DFT results

According to PBEsol ΔSCF on r2SCAN+rVV10 geometries, a surface Ti atom (bonded to 10 Ti, and to 2 C, 2 O and Mo of the adsorbate; 0.1 Å below the adsorbate-free surface's top heavy atom) beside reacted Mo(CO)6 (split into C4MoO4 (on Ti), C (on Ti), O (on Ti) and CO (on Ti)) on bare (0001)-oriented titanium surface (adsorbed at a surface density of 0.84 × 10¹⁴ per cm²) (remark: its lab check passed, but had no case like this; other products may be lower) has a Ti 2p3/2 BE (vs. EF, one-point calibration to experiment) of 453.84 eV and an EB(Ti 2p3/2) − EB(substrate Ti 2p3/2) of 0.10 eV.
At the PBEsol ΔSCF on r2SCAN+rVV10 geometries level, a surface Ti atom (bonded to 6 O; 1.5 Å below the adsorbate-free surface's top heavy atom) beside intact adsorbed SiF4 on hydroxyl-covered anatase TiO2(001) with a terminal OH density of 4.7 × 10¹⁴ cm⁻² (adsorbed at a surface density of 0.78 × 10¹⁴ per cm²) (remark: its lab check passed, but had no case like this; the real surface's full reconstruction is left out; its calibration, in a metal, may not carry over; less sure for a transition metal in a compound) shows a Ti 2p3/2 core ionization energy (relative to the vacuum level of the surface with no adsorbate, calibrated using one experimental peak) of 463.00 eV.
At the r2SCAN ΔSCF on r2SCAN+rVV10 geometries level, a surface Ti atom (bonded to 5 N, and to C of the adsorbate; 0.1 Å above the adsorbate-free surface's top heavy atom; one of 2 alike) beside intact adsorbed C2H2 on clean TiN(100) (adsorbed at a surface density of 0.86 × 10¹⁴ per cm²) (remark: its lab check passed, but had no case like this; its calibration, in a metal, may not carry over) shows a Ti 2p3/2 BE (vs. EF, one-point calibration to experiment) of 455.02 eV.
According to PBEsol ΔSCF on r2SCAN geometries, a Ti atom (bonded to 3 N at 1.99 to 2.08 Å, 2 O at 2.17 to 2.27 Å and 1 Cl at 2.45 Å; bonded to the added Cl; in the electrode's outer plane that the polarization points towards) at interstitial Cl (1.5 Å into the orthorhombic Hf0.5Zr0.5O2 from the electrode's outer plane that the polarization points towards) in a stack of TiN(111)/orthorhombic Hf0.5Zr0.5O2/TiN(111) stack with 5.6 additional O atoms per nm² (remark: atoms' shifts narrowly missed their lab check; one small model of the interface; the oxide has a head-to-head domain wall; includes a wider rearrangement of the stack; atoms move off their sites) has a Fermi-level-referenced Ti 2p3/2 binding energy (calibrated with one measured line) of 455.12 eV, a Ti 2p binding energy shift with respect to the average peak position within the electrode without the defect of -0.48 eV, an initial-state Ti 2p CLS vs. the mean electrode-interior line without the defect of -0.34 eV and a contribution of final-state effects to the titanium 2p XPS shift from the mean peak position inside the electrode of the defect-free system of -0.14 eV.